At the r2SCAN+U level, CuFO$_3$Ru [P$\bar{1}$, no. 2] shows an electrons per atom (filled shells, Cu 3d) of 9.2, a band centre from the valence band top (filled shells, Cu 3d) of -3.90 eV, an electrons per atom (filled shells, Ru 4d) of 5.6, a band centre from the valence band top (filled shells, Ru 4d) of -4.18 eV, an electrons per atom (filled shells, O 2p) of 4.8 and a band centre from the valence band top (filled shells, O 2p) of -3.86 eV.
At the r2SCAN+U+rVV10 level, Cl$_6$Cu$_2$HgRb [P$\bar{1}$, no. 2] shows an electrons per atom (filled shells, Cl 3p) of 5.6 and a band centre from the valence band top (filled shells, Cl 3p) of -3.06 eV.
According to r2SCAN+rVV10, AlSe$_3$Y [Ama2, no. 40] has an electrons per atom (filled shells, Y 4d) of 1.7, an electrons per atom (filled shells, Al 3p) of 1.6, an electrons per atom (filled shells, Se 4p) of 4.7 and a band centre from the valence band top (filled shells, Se 4p) of -1.79 eV.
At the r2SCAN+rVV10 level, AuBa$_2$Te$_5$Zr [Cmc2$_1$, no. 36] shows an electrons per atom (filled shells, Ba 5p) of 6.0, a band centre from the Fermi level (filled shells, Ba 5p) of -13.07 eV, an electrons per atom (filled shells, Au 5d) of 9.7, a band centre from the Fermi level (filled shells, Au 5d) of -4.35 eV, an electrons per atom (filled shells, Zr 4d) of 2.8 and a band centre from the Fermi level (filled shells, Zr 4d) of -2.55 eV.
According to DFT-r2SCAN, AlGe$_3$Ir$_4$La$_2$ [P$\bar{4}$m2, no. 115] has an electrons per atom (filled shells, Al 3p) of 1.9, a band centre from the Fermi level (filled shells, Al 3p) of -3.91 eV, an electrons per atom (filled shells, Ge 4s) of 1.3, a band centre from the Fermi level (filled shells, Ge 4s) of -9.50 eV, an electrons per atom (filled shells, Ge 4p) of 2.8 and a band centre from the Fermi level (filled shells, Ge 4p) of -4.02 eV.
At the r2SCAN+rVV10 level, EuGe$_2$Na$_4$Te$_6$ [C2, no. 5] shows an electrons per atom (filled shells, Te 5s) of 1.7, a band centre from the valence band top (filled shells, Te 5s) of -11.40 eV, an electrons per atom (filled shells, Te 5p) of 4.7 and a band centre from the valence band top (filled shells, Te 5p) of -2.74 eV.
According to r2SCAN+rVV10, C$_9$H$_{10}$ClN$_3$O$_5$Ru [P$\bar{1}$, no. 2] has an electrons per atom (filled shells, N 2p) of 3.5, a band centre from the valence band top (filled shells, N 2p) of -5.77 eV, an electrons per atom (filled shells, H 1s) of 0.7, a band centre from the valence band top (filled shells, H 1s) of -6.24 eV, an electrons per atom (filled shells, Cl 3p) of 5.6 and a band centre from the valence band top (filled shells, Cl 3p) of -1.91 eV.
According to r2SCAN+U, B$_5$CeO$_{10}$Zn [P2$_1$/c, no. 14] has an electrons per atom (filled shells, B 2p) of 1.1, a band centre from the valence band top (filled shells, B 2p) of -7.77 eV, an electrons per atom (filled shells, O 2p) of 4.9 and a band centre from the valence band top (filled shells, O 2p) of -5.60 eV.
At the DFT-r2SCAN level, Ag$_6$La$_2$Zn$_3$ [P$\bar{6}$2m, no. 189] shows an electrons per atom (filled shells, Zn 3d) of 10 and a band centre from the Fermi level (filled shells, Zn 3d) of -7.51 eV.
According to r2SCAN+U, CrMn$_7$O$_{16}$ [P2/m, no. 10] has an electrons per atom (filled shells, Mn 3d) of 4.8, a band centre from the valence band top (filled shells, Mn 3d) of -4.08 eV, an electrons per atom (filled shells, Cr 3d) of 3.9, a band centre from the valence band top (filled shells, Cr 3d) of -2.88 eV, an electrons per atom (filled shells, O 2p) of 4.8 and a band centre from the valence band top (filled shells, O 2p) of -3.05 eV.
According to DFT-r2SCAN, Fe$_5$Rh$_6$Zn [Immm, no. 71] has an electrons per atom (filled shells, Fe 3d) of 6.4, a band centre from the Fermi level (filled shells, Fe 3d) of -4.10 eV, an electrons per atom (filled shells, Rh 4d) of 8.4, a band centre from the Fermi level (filled shells, Rh 4d) of -3.18 eV, an electrons per atom (filled shells, Zn 3d) of 10 and a band centre from the Fermi level (filled shells, Zn 3d) of -7.34 eV.
At the DFT-r2SCAN level, Sc2TaGe2 [P4/mbm] shows an electrons per atom (filled shells, Ge 4p) of 3.2 and a band centre from the Fermi level (filled shells, Ge 4p) of -2.83 eV.
At the r2SCAN+rVV10 level, AuBaScSe$_3$ [P2$_1$/m, no. 11] shows an electrons per atom (filled shells, Ba 5p) of 6.0, a band centre from the valence band top (filled shells, Ba 5p) of -13.26 eV, an electrons per atom (filled shells, Au 5d) of 9.7, a band centre from the valence band top (filled shells, Au 5d) of -4.11 eV, an electrons per atom (filled shells, Sc 3d) of 1.6 and an electrons per atom (filled shells, Se 4p) of 4.9.
At the DFT-r2SCAN level, normal spinel Mg2TiO4 [Fd-3m] shows an electrons per atom (filled shells, Ti 3d) of 2.0, a band centre from the valence band top (filled shells, Ti 3d) of -2.27 eV, an electrons per atom (filled shells, O 2p) of 5.2 and a band centre from the valence band top (filled shells, O 2p) of -1.60 eV.
According to DFT-r2SCAN, CuGaIrNi [Pmmm, no. 47] has an electrons per atom (filled shells, Ga 4s) of 1.2, a band centre from the Fermi level (filled shells, Ga 4s) of -7.61 eV, an electrons per atom (filled shells, Ga 4p) of 2.4 and a band centre from the Fermi level (filled shells, Ga 4p) of -4.48 eV.
At the r2SCAN+rVV10 level, C18H18AuN6NaO2S6 [P-1] shows an electrons per atom (filled shells, N 2p) of 3.3, a band centre from the valence band top (filled shells, N 2p) of -4.74 eV, an electrons per atom (filled shells, H 1s) of 0.7, a band centre from the valence band top (filled shells, H 1s) of -6.28 eV, an electrons per atom (filled shells, S 3p) of 3.9 and a band centre from the valence band top (filled shells, S 3p) of -3.58 eV.
At the DFT-r2SCAN level, BiInO$_6$Ru [P$\bar{3}$1c, no. 163] shows an electrons per atom (filled shells, Bi 6s) of 1.6, a band centre from the Fermi level (filled shells, Bi 6s) of -8.77 eV, an electrons per atom (filled shells, Bi 6p) of 1.2, a band centre from the Fermi level (filled shells, Bi 6p) of -4.51 eV, an electrons per atom (filled shells, In 5s) of 0.5 and a band centre from the Fermi level (filled shells, In 5s) of -5.35 eV.
According to DFT-r2SCAN, La3Ni8Cu [R3m] has an electrons per atom (filled shells, Cu 3d) of 9.7 and a band centre from the Fermi level (filled shells, Cu 3d) of -2.59 eV.
At the DFT-r2SCAN level, Sc2HfRu3 [P-3m1] shows an electrons per atom (filled shells, Sc 3d) of 1.8, a band centre from the Fermi level (filled shells, Sc 3d) of -1.87 eV, an electrons per atom (filled shells, Hf 5d) of 2.9, a band centre from the Fermi level (filled shells, Hf 5d) of -2.31 eV, an electrons per atom (filled shells, Ru 4d) of 7.5 and a band centre from the Fermi level (filled shells, Ru 4d) of -1.85 eV.
According to DFT-r2SCAN, GaRh$_2$Y$_2$ [C2/c, no. 15] has an electrons per atom (filled shells, Y 4d) of 1.9, a band centre from the Fermi level (filled shells, Y 4d) of -2.41 eV, an electrons per atom (filled shells, Rh 4d) of 8.4, a band centre from the Fermi level (filled shells, Rh 4d) of -2.50 eV, an electrons per atom (filled shells, Ga 4s) of 1.2 and a band centre from the Fermi level (filled shells, Ga 4s) of -6.93 eV.
At the DFT-r2SCAN level, O$_2$Rb$_2$Sn [P2$_1$2$_1$2$_1$, no. 19] shows an electrons per atom (filled shells, O 2p) of 5.2 and a band centre from the valence band top (filled shells, O 2p) of -2.21 eV.
At the r2SCAN+rVV10 level, BBr$_3$I$_3$P [Pnma, no. 62] shows an electrons per atom (filled shells, B 2p) of 2.3, an electrons per atom (filled shells, P 3p) of 3.0, an electrons per atom (filled shells, I 5p) of 5.0, a band centre from the valence band top (filled shells, I 5p) of -1.66 eV, an electrons per atom (filled shells, Br 4p) of 5.2 and a band centre from the valence band top (filled shells, Br 4p) of -1.78 eV.
At the r2SCAN+rVV10 level, Cu$_2$GeSTe$_3$Zn [Cm, no. 8] shows an electrons per atom (filled shells, Cu 3d) of 9.8, a band centre from the Fermi level (filled shells, Cu 3d) of -2.54 eV, an electrons per atom (filled shells, Zn 3d) of 10, a band centre from the Fermi level (filled shells, Zn 3d) of -7.70 eV, an electrons per atom (filled shells, Ge 4s) of 1.4 and a band centre from the Fermi level (filled shells, Ge 4s) of -9.94 eV.
According to DFT-r2SCAN, CoC2N4H2 [Pnnm] has an electrons per atom (filled shells, Co 3d) of 7.3, a band centre from the valence band top (filled shells, Co 3d) of -2.27 eV, an electrons per atom (filled shells, C 2p) of 2.0, a band centre from the valence band top (filled shells, C 2p) of -5.77 eV, an electrons per atom (filled shells, N 2p) of 4.0 and a band centre from the valence band top (filled shells, N 2p) of -5.29 eV.